{"compound": "monoclinic PbTiAs2O8", "space_group": "C2/m", "method": "WC", "computed band gap E_g [eV]": 2.36}
{"compound": "Cd4Zn2S3Te3", "space_group": "Cm", "system": "-1% biaxial strain in the (001) plane", "method": "GW (G0W0@r2SCAN)", "computed band gap E_g [eV]": 1.13}
{"compound": "tetragonal MnCo2Ni intermetallic", "space_group": "I-4m2", "method": "DFT-HSE06", "computed band gap E_g [eV]": 0.00}
{"compound": "cubic VMnFeSn intermetallic", "space_group": "F-43m", "method": "DFT-HSE06", "remark": "doubtful", "computed band gap E_g [eV]": 0.94}
{"compound": "Sn2S3Se", "space_group": "P3m1", "system": "+3% biaxial strain in the (0001) plane", "method": "HSE06@PBE", "computed band gap E_g [eV]": 1.53}
{"compound": "Pb2HfTiO6", "space_group": "P4/mmm", "method": "GW (G0W0@r2SCAN)", "computed band gap E_g [eV]": 2.98}
{"compound": "monoclinic KAuCdTe2 (potassium gold cadmium telluride)", "space_group": "P2/c", "method": "DFT-PBEsol", "computed band gap E_g [eV]": 1.43}
{"compound": "hexagonal CsY2TlTe4 (cesium yttrium thallium telluride)", "space_group": "P-6m2", "system": "+2.4% biaxial strain in the (0001) plane, other dimensions held", "method": "HSE12", "computed band gap E_g [eV]": 2.06}
{"compound": "orthorhombic Li2HgGeS2Se2", "space_group": "Fmm2", "method": "DFT-HSE06", "computed band gap E_g [eV]": 2.14}
{"compound": "tetragonal IrPdNi4Ge4Si2", "space_group": "I4mm", "system": "+1.6% biaxial strain in the (100) plane", "method": "DFT-HSE06", "computed band gap E_g [eV]": 0.00}
{"compound": "orthorhombic MgTi4N5 (magnesium titanium nitride)", "space_group": "Immm", "method": "DFT-r2SCAN", "computed band gap E_g [eV]": 0.00}
{"compound": "rhombohedral LiLuTe2 (lithium lutetium telluride)", "space_group": "R-3m", "method": "DFT-PBEsol", "computed band gap E_g [eV]": 0.81}
{"compound": "hexagonal V4InC2As", "space_group": "P-6m2", "method": "r2SCAN+rVV10", "computed band gap E_g [eV]": 0.00}
{"compound": "monoclinic C3H2F6O4S2", "space_group": "P2_1", "system": "at 2 GPa", "method": "HSE06+D3", "computed band gap E_g [eV]": 7.19}
{"compound": "trigonal BaPtTeO6", "space_group": "P312", "method": "rMGGAC", "computed band gap E_g [eV]": 2.98}
{"compound": "BSe", "space_group": "P63/mmc", "method": "DFT-HSE06", "computed band gap E_g [eV]": 0.00}
{"compound": "rhombohedral Fe2Co4Pd intermetallic", "space_group": "R3m", "method": "PBEsol+DMFT", "computed band gap E_g [eV]": 0.00}
{"compound": "cubic KYbBr3 (potassium ytterbium bromide)", "space_group": "Pm-3m", "system": "-0.75% biaxial strain in the (111) plane", "method": "DFT-HSE06", "remark": "4f levels left out", "computed band gap E_g [eV]": 5.08}
{"compound": "tetragonal Ca3Sc2O6 (calcium scandium oxide)", "space_group": "I4/mmm", "system": "on the lattice of Ca3Al2O6", "method": "DFT-HSE06", "computed band gap E_g [eV]": 4.58}
{"compound": "monoclinic AgAuN2O6", "space_group": "P2", "method": "sX-LDA", "computed band gap E_g [eV]": 3.09}
{"compound": "tetragonal SrCaMgAl7 intermetallic", "space_group": "P-4m2", "method": "DFT-HSE06", "computed band gap E_g [eV]": 0.00}
{"compound": "tetragonal Fe5CoPd2Ni2 intermetallic", "space_group": "P4/mmm", "system": "-2% biaxial strain in the (001) plane", "method": "HISS", "computed band gap E_g [eV]": 0.00}
{"compound": "tetragonal SrAgTeF", "space_group": "P4/nmm", "method": "DFT-r2SCAN", "computed band gap E_g [eV]": 1.85}
{"compound": "Ba2SO", "space_group": "Cc", "method": "DFT-HSE06", "computed band gap E_g [eV]": 3.68}